{"compound": "orthorhombic MoP2", "space_group": "Cmc2_1", "system": "under 9 GPa pressure", "method": "PBEsol+DMFT", "maximum PM-phase persistent d-shell moment [μB]": 0.051, "maximum short-time (τ = 0) d-shell moment [μB]": 1.694, "m*/m_band": 1.073}
{"compound": "orthorhombic Pb2SnS3", "space_group": "Amm2", "system": "[001] axis strained uniaxially by -1%", "method": "HSE", "computed Eg [eV]": 1.22}